DFT results

| Formula | System | Theory | Remark | Barrier to ferroelectric switching [meV per 10-atom cell] |
|---|---|---|---|---|
| single CuInP<sub>2</sub>S<sub>6</sub>-type layer of AgSbP<sub>2</sub>S<sub>6</sub> | fixed-lattice uniform reversal | DFT-PBEsol | not checked against measurements | 1.6 |